First-principles data

When Cl on O's site in amorphous InGaZnO4 of low density (5.53 g/cm³) (at an O site originally bonded to Ga at 1.86 Å, Zn at 1.96 Å, In at 2.11 Å) is calculated with HISS (remark: a learned potential made the glass; not checked against measurements; one site in one model), the Fermi level, counted upwards from the conduction band minimum, at which the ion takes two electrons and parts into a neutral O vacancy and a distant ion (charge +1) is 0.43 eV.